DFT results

formula & symmetry & case & functional & remark & formation energy [eV per atom] \\
\hline
1T-TiSe₂ & P3̄m1, #164 & - & optB86b-vdW & doubtful: it includes the strain energy of another functional's geometry & -1.15 \\
Bi₅SbTe₈Se & - & 2D form & r2SCAN & - & -0.24 \\
ordered In₀.₅Ga₀.₅ & Pm3̄m, #221 & - & LDA & doubtful: it includes the strain energy of another functional's geometry & 0.07 \\
InAsCrO₆ & P312, #149 & - & PBEsol & - & -1.40 \\